- hydroxylated monoclinic HfO2(-111), with 2.3 terminal OH and 2.3 bridging OH per nm², O atom (bonded to H and C, and to Hf of the surface; donating an H bond to O) of intact adsorbed BuOH, coverage 0.76 per nm²: r2SCAN ΔSCF on r2SCAN+rVV10 geometries (remark: its lab check passed, but had no case like this) oxygen 1s ionisation energy referred to the adsorbate-free surface's vacuum level after calibration against a single measured line 537.94 eV, O 1s binding energy shift relative to the substrate peak 2.73 eV, initial-state contribution to the O 1s core-level shift relative to the substrate peak 1.34 eV, final-state relaxation term in BE(O 1s) − BE(substrate O 1s) 1.39 eV
- α-cristobalite SiO2(101) with 4.9 Q³ silanols/nm², surface O atom (bonded to Si, and to Al of the adsorbate; 0.4 Å below the adsorbate-free surface's top heavy atom) beside the adsorbed product of the step O-AlMe(OiPr)* + NH3 → O-Al(NH2)(OiPr)* + CH4 (earlier: AlMe2(OiPr) monomer binds at O-H and loses Me as CH4), at a coverage of 0.61/nm²: r2SCAN ΔSCF on r2SCAN+rVV10 geometries (remark: its lab check passed, but had no case like this; the product may have lower forms) oxygen 1s ionisation energy referred to the adsorbate-free surface's vacuum level after calibration against a single measured line 536.89 eV, O 1s binding energy shift relative to the substrate peak -1.08 eV, initial-state contribution to the O 1s core-level shift relative to the substrate peak -1.02 eV, final-state relaxation term in BE(O 1s) − BE(substrate O 1s) -0.06 eV